Simulation summary

r2SCAN+rVV10 predicts that polar orthorhombic (Pca21) Hf0.5Zr0.5O2 with Sc on 6.25% of the cation sites and compensating vacancies on 1.56% of the O sites ((111) layer biaxially strained by 0%, one Hf15Zr15Sc2O63 quasirandom cell, no configurational averaging) has a mean Sc charge state from Bader partitioning, positive for electron loss of 2.12 e, a mean Hf charge state from Bader partitioning, positive for electron loss of 2.73 e, a mean Zr charge state from Bader partitioning, positive for electron loss of 2.69 e and a mean O charge state from Bader partitioning, positive for electron loss of -1.36 e.